DFT results

Ti2CoNi in I4/mmm; PET-OMat-S (machine-learned potential); volume 13 Å³/atom
AuHf4GeC2 in P-6m2, #187; PET-OMat-S (machine-learned potential); volume 16 Å³/atom